{"compound": "Zn2Cd2SSe2Te", "space_group": "Amm2, no. 38", "method": "PBEsol", "formation enthalpy [eV/atom]": -0.54}